{"compound": "4H-SiC(0001) surface whose top silicon atoms each carry one chemisorbed OH", "system": "F atom (in CHF2; bonded to C; one of 2 alike) of reacted CF2 (turned into CHF2 (with H from the slab, on O)), areal coverage of 1.02 per square nanometer", "method": "r2SCAN ΔSCF on r2SCAN+rVV10 geometries", "remark": "not checked against measurements; an idealized termination; other products may be lower", "core-level F 1s binding-energy shift (relative to F bonded to C in gaseous CF2) [eV]": -3.62, "initial-state part of the F 1s shift (relative to F bonded to C in gaseous CF2) [eV]": -2.00, "final-state (screening) part of the F 1s shift (relative to F bonded to C in gaseous CF2) [eV]": -1.62}